* O vacancy next to 2 substitutional N on 2 neighboring O sites, near the interface of amorphous Al2O3 on amorphous In3GaZn2O8, 0.4 Å into the a-Al2O3 from interface 1: TASK (remark: one site in one model; one charge is only metastable; the glass itself may hold the carrier; a broken-symmetry spin state; the same calculation in HSE06 missed its lab check) E_t − E_v (+2/+1), a-In3GaZn2O8 -0.04 eV
* Al on In's site with added H near the interface of amorphous HfO2 on amorphous In3GaZn2O8, 1.5 Å into the amorphous In3GaZn2O8 from interface 1: TASK (remark: one site in one model; a metastable level in HSE06; the glass itself may hold the carrier; the same calculation in HSE06 missed its lab check) E_t − E_v (0/-1), a-In3GaZn2O8 0.15 eV